First-principles data

Hf3PN in No. 63
functional: SevenNet-l3i5 (machine-learned potential)
formation energy per atom: -1.44 eV per atom

Ca3AsBrCl2 in No. 123
functional: revTPSS
hole effective mass mh* harmonically averaged over directions: 0.414 mₑ

Al3GaO4 in C2, +2% biaxial strain in the (001) plane
functional: r²SCAN
photon energy at which the absorption coefficient reaches 10 μm⁻¹: 3.059 eV
power reflection coefficient at 589 nm: 13.60 %
refractive index at a wavelength of 589 nm: 2.169
imaginary refractive index (589 nm): 0.000
refractive index at a wavelength of 193 nm: 1.914
imaginary refractive index (193 nm): 0.726

Zr4TiO5 in C2/m
functional: SevenNet-0 (machine-learned potential)
volume per atom: 13.3 Å^3/atom

Be3Zn3S4Te2 in No. 156, -1.5% isotropic strain within the (0001) plane
functional: HSE
strain perpendicular to the (0001) plane: 0.711 %

La2Rh4CoBi3 in P-4m2
functional: GGA-PBEsol
volume per atom: 21.3 Å^3/atom

TaW2Sn in Ama2
functional: SevenNet-0 (machine-learned potential)
formation energy per atom: 0.05 eV per atom

tungsten germanide (WGe2) in No. 139
functional: HSE
volume per atom: 14.9 Å^3/atom